Computed values

- splitting of Si(CH3)(NH2)2-NHSiH3 (model cluster for SiCN) at its Si–N bond by aqueous HF with two etchant molecules taking part, associative route in 1 M pre-associated etchant with 3 extra explicit solvent waters: PBE0-D3(BJ)/SMD//B3LYP-D4 (remark: this method missed its lab check) ΔG(INT4) vs. separated reactants (adduct, 25 °C) -47.9 kJ/mol, free energy ΔG at 25 °C of transition state 5 (transfer of hydrogen) relative to the free reactants -39.8 kJ/mol, G_rel of the 5th intermediate (adduct, T = 25 °C, referenced to separated reactants) -36.2 kJ/mol, TS6 Gibbs energy vs. free reactants (Si-N bond rupture, 25 °C) -30.9 kJ/mol, relative Gibbs energy of the post-reaction complex (25 °C, separated reactants as zero) -100.6 kJ/mol